Calculated properties

According to r2SCAN+rVV10, a 2-atom Co cluster on bare AlN(10-10) (lowest flat-lying form) has a r_min(Co-Co) within the cluster of 2.46 angstrom, a nearest-neighbor distance to a surface N atom of 2.17 angstrom, a sum of the Bader charges of the cluster atoms of -0.16 e, a net Hirshfeld spin moment of the cluster of 4.0 μB and a cluster–support adhesion energy, E_adh (gas-phase cluster fixed in the adsorbed geometry as reference, positive for binding) of 4.65 eV.

According to r2SCAN+rVV10, Co_4/SiO₂(101) (α-cristobalite, 2.4 OSiMe3 nm⁻², 2.4 OH nm⁻²) (energetically preferred 3D or upright adsorption geometry) (remark: may include a change of the surface itself; an atom lies within the surface) has a r_min(Co-Co) within the cluster of 2.20 angstrom, a nearest-neighbor distance to a surface O atom of 1.95 angstrom, a sum of the Bader charges of the cluster atoms of 0.67 e, a net Hirshfeld spin moment of the cluster of 8.0 μB and a cluster–support adhesion energy, E_adh (gas-phase cluster fixed in the adsorbed geometry as reference, positive for binding) of 2.27 eV.